Formula & Case & Theory & Remark & Result \\
\hline
InGaZnO$_{4}$ (amorphous) & Zn atom (bonded to 4 O; 3.28 Å from the defect) at an O vacancy holding two H (charge 0; as two H on metals; the missing O was bonded to 1 Ga and 2 Zn; nearest metals Zn at 1.5 Å, Zn at 2.7 Å, Zn at 2.8 Å, Zn at 3.5 Å and Ga at 3.5 Å) & r2SCAN & such values missed their lab check; a learned potential made the glass; the structure isn't a minimum in HSE06; includes a lasting rearrangement of the glass; the sign means little, as η is near 1 & ⁶⁷Zn quadrupolar coupling constant C_Q -24.1 MHz; electric field gradient asymmetry parameter 0.96 \\
Mo(CH$_{3}$)Cl$_{3}$* + H* → MoCl$_{3}$* + CH$_{4}$* on Mo(110) & - & RPBE//rev-vdW-DF2 & this method puts whole depositions too far uphill; a bond is so stretched that an adsorbate may be little more than its pieces & ΔE of reaction with adsorbates at infinite separation 0.45 eV \\
Ru(0001) surface with a monolayer of hydrogen adsorbed at fcc hollow sites & O atom (in HO4Ru; bonded to Ru, and to 3 Ru of the surface) of reacted RuO4 (turned into HO4Ru (with H from the slab, on Ru)), 0.99 nm⁻² coverage & r²SCAN ΔSCF on r²SCAN+rVV10 geometries & its lab check passed, but had no case like this; other products may be lower & binding energy E$_{b}$ of the oxygen 1s level with respect to the Fermi energy after calibration to one experimental line 530.77 eV \\
monoclinic hafnium dioxide & $\mathrm{W_{i}}$, charge -3, spin 1/2, about C1 symmetry, nucleus: O with 4 Hf at 2.18 to 2.29 Å and 1 W at 2.23 Å, 2.23 Å from the atom with the most spin & HSE06 & this charge is never the stable one & p contribution to the site's PAW-sphere spin magnetisation 0.016 electrons \\
amorphous SiO$_{2}$ with 4.1 OH groups/nm² & surface O atom (bonded to Si, and to Hf of the adsorbate; 0.6 Å below the adsorbate-free surface's top heavy atom; one of 2 alike) beside the adsorbed product of the step O-H* + O-Hf(NEt2)3* → (O)2Hf(NEt2)2* + HNEt2 (earlier: Hf(NEt2)4 binds at O-H and loses NEt2 as HNEt2), 0.69 nm⁻² coverage & HSE06 ΔSCF on r²SCAN+rVV10 geometries & its lab check passed, but had no case like this; one small patch, and a learned potential made the glass; the surface is metastable, as it has a lower form; the product may have lower forms & O 1s BE (vs. E$_{vac}$ of the adsorbate-free surface, one-point calibration to experiment) 536.48 eV; XPS chemical shift of O 1s from the substrate component -1.69 eV \\
strained Si(001)-2x1:H (−1.5% in-plane, negative for compression) & reaction Si2H6(g) + H* → SiH3* + SiH4(g) (exchange with a surface group; the molecule's Si atom gives one of its own H atoms to the leaving group, and takes the surface's) at a surface Si atom, 2.29 nm² supercell & transition-state theory on ωB97M-V//r²SCAN+rVV10 with a CCSD(T) cluster correction & not checked against measurements & log10 k (s⁻¹) for barrier crossing from the adsorbed state, 800 °C 3.4; log10 k (s⁻¹) for barrier crossing from the adsorbed state, 1000 °C 4.8 \\
amorphous Al$_{2}$O$_{3}$ with 7.2 F/nm² & reaction AlBr2* + F* → Al vacancy + AlFBr2(g) at a top Al atom (originally bonded to 2 O and 2 F), 1.11 nm² supercell & r²SCAN+rVV10 & not checked against measurements; a state may be metastable; one patch of a glass that a learned potential made; the surface is metastable, as it has a lower form & desorption energy of the volatile etch product 3.10 eV \\